Simulation summary

Formula & Space group & Case & Method & Remark & Pair binding energy (positive when binding is favorable) [eV] \\
\hline
Mo & Im-3m & B-C pair (interstitial B and interstitial C), 108-site supercell, 1.64 Å apart, sharing 3 host neighbours, B beside 6 Mo, C beside 6 Mo & PBEsol on rescaled r2SCAN geometries & not checked against measurements; the interaction reaches far, so further shells and periodic images may matter & 0.000 \\